trigonal SnPbMg2Se2Te2 (space group P3m1, no. 156) (biaxially strained by -3% in the (0001) plane) was studied in r²SCAN, where its V/N equals 30.7 A^3/atom.
cubic Ca6In2O (space group Fm-3m, no. 225) was studied in HISS, where its V/N equals 27.9 A^3/atom.
Within PET-OMat-S (machine-learned potential), orthorhombic ordered Nb3Al0.5Ga0.5C (space group Amm2, no. 38) (biaxially strained by +1% in the (010) plane) is found to have a V/N of 15.3 A^3/atom.
K3Ag2AuAs2 (space group P1) was studied in GGA-PBEsol, where its V/N equals 26.8 A^3/atom.
BaSr2SnO (space group P4/mmm) was studied in GGA-PBEsol, where its V/N equals 28.2 A^3/atom.
Within HSEsol, rhombohedral V4WC4O (space group R-3m, no. 166) is found to have a V/N of 9.0 A^3/atom.
trigonal Al3As2Sb (space group P31m, no. 157) was studied in PET-OMat-S+D3(BJ) (machine-learned potential), where its V/N equals 24.8 A^3/atom.
Within HSE06+D3, monoclinic CH5NS2 (space group Pc, no. 7) (P = 4 GPa) is found to have a V/N of 10.8 A^3/atom.
Within DFT-LDA, orthorhombic indium monoxide (space group Immm, no. 71) is found to have a V/N of 17.4 A^3/atom.
Within DFT-LDA, Sc3TiO (space group Pm-3m) (remark: not the ground state; doubtful) is found to have a V/N of 16.3 A^3/atom.
Within r²SCAN, Ga5Al3As8 (space group Cm) is found to have a V/N of 22.8 A^3/atom.
Within GGA-PBEsol, Ca4FeNi2C5 (space group C2/m) (+3% biaxial strain in the (001) plane) (remark: not the ground state) is found to have a V/N of 15.7 A^3/atom.
Within DFT-LDA, monoclinic VSnS2Se2 (space group Pm, no. 6) is found to have a V/N of 20.4 A^3/atom.
orthorhombic PtSeO4 (space group Cmcm, no. 63) (P = 7.5 GPa) was studied in HSE, where its V/N equals 11.1 A^3/atom.
hexagonal Hf4AuCuC2 (space group P-6m2, no. 187) was studied in MACE-MPA-0 (machine-learned potential), where its V/N equals 16.0 A^3/atom.
Within HSE, monoclinic Pt2AgAuGa4 (space group Pm, no. 6) (biaxially strained by -1% in the (010) plane) is found to have a V/N of 16.8 A^3/atom.